First-principles data

| compound | symmetry | case | theory | result |
|---|---|---|---|---|
| MgHfZr$_2$ | Pmm2, orthorhombic | - | PBEsol | unit-cell parameter a 3.062 angstrom; lattice constant b 5.179 angstrom; c-axis lattice parameter 5.515 angstrom; density 7.315 g/cc; ⟨d$_{NN}$⟩ 3.062 angstrom; minimum first-shell coordination distance d$_{min}$ of Zr 3.062 angstrom |
| Eu4SrO5 | I4/m | - | PBE+U | unit-cell parameter a 8.189 angstrom; c-axis lattice parameter 5.179 angstrom |
| ordered Ge$_{0.5}$Si$_{0.5}$O$_2$ | Fmmm, orthorhombic | at 12 GPa | PBE | unit-cell parameter a 5.445 angstrom; lattice constant b 12.43 angstrom; c-axis lattice parameter 12.93 angstrom; density 2.500 g/cc; ⟨d$_{NN}$⟩ 1.626 angstrom; minimum first-shell coordination distance d$_{min}$ of O 1.591 angstrom |
| ordered Hf$_{0.25}$Zr$_{0.5}$Ti$_{0.25}$O$_2$ | Cm, monoclinic | at 12 GPa | PBE | unit-cell parameter a 10.84 angstrom; lattice constant b 3.924 angstrom; c-axis lattice parameter 7.827 angstrom; density 5.745 g/cc; ⟨d$_{NN}$⟩ 1.983 angstrom; minimum first-shell coordination distance d$_{min}$ of Hf 2.005 angstrom |